Calculated properties

ordered In$_{0.5}$Ga$_{0.5}$As, Ga primary knock-on atom (PKA), CuAu-ordered zinc-blende lattice, recoiling atom coordinated by 4 As, 144-atom supercell at 0 K, launched roughly 3° away from [001] (55° from the nearest bonded neighbour), 1.9 Å impact parameter on the As atom 4.6 Å ahead, one trajectory, recoil energy 14.3 eV / r2SCAN (remark: not checked against measurements) / stored energy E$_{stored}$ of the displacement damage after structural relaxation: 5.06 eV